At the ωB97M-V/SMD//B3LYP-D4 with no outer waters level, aqueous [Pb(H2O)6]²⁺ (distorted pentagonal pyramidal, singlet) shows a Pb IAO atomic charge of 1.35 e, a mean IAO partial charge on the H₂O ligands of 0.11 e and a q_IAO(most positive H) of 0.430 e.